First-principles data

[DFT (r2SCAN)] Ni12Ge4BTe7 (space group R3m): enthalpy of formation = -0.14 eV per atom
[hybrid DFT (HSE06)] Na3SbO (space group Cmc2_1): calculated min. direct gap = 1.49 eV, calculated fundamental gap including spin–orbit effects = 1.31 eV
[BEEF-vdW] Ni11Ge3Si3 (space group Pmn2_1), compare: mixture: E_f (BEEF-vdW) = -0.370 eV per atom, formation energy uncertainty from the BEEF-vdW ensemble = 0.113 eV per atom, spread in the energy relative to the mixture of competing phases = 6 meV per atom, fraction of the ensemble in which it is lower in energy than the mixture of competing phases = 0.00 %
[G0W0 with spin-orbit coupling] Ga7As3O18 (space group P2_1/c): calculated energy band gap = 4.51 eV
[DFT (r2SCAN)] hexagonal molybdenum disilicide, treated as non-magnetic: enthalpy of formation = -0.44 eV per atom [experiment: MoSi2 (I4/mmm): formation enthalpy = -31.48 kcal/mol (298 K)]
[r²SCAN+U] LiMg4AlV4O10 (space group C2/m): calculated energy band gap = 2.48 eV
[DFT (r2SCAN)] Mg2ZrRh2 (space group I4/mmm): cell volume per atom = 17.3 Å³ per atom
[DFT (r2SCAN)] NiPd3AlSi3 (space group R3): mass per unit volume = 7.58 g cm⁻³, ΔE vs. competing phases = 167 meV per atom, cohesive energy = 4.77 eV per atom, density of states at the Fermi energy = 0.34 per eV per atom
[DFT (r2SCAN)] Sc2TaN3 (space group Pnma): enthalpy of formation = -1.89 eV per atom
[DFT (r2SCAN)] Ru5GaAl7 (space group I4mm): bulk modulus B0 = 193 GPa
[DFT (r2SCAN)] Pb2CrTaO6 (space group R-3): cell volume per atom = 12.5 Å³ per atom
[DFT (r2SCAN)] Sc3Zr7Mo2N12 (space group C2/m): magnetization M = 0.00 μB per atom